DFT results

Pb2HfTiO6 in Pmm2, (001) biaxial strain, ε∥ = +1.6%, ε⊥ = 0 by MS2 => mean electron effective mass 0.32 electron masses
Ge2SSe in P4/nmm by r2SCAN+rVV10 => mean electron effective mass 0.14 electron masses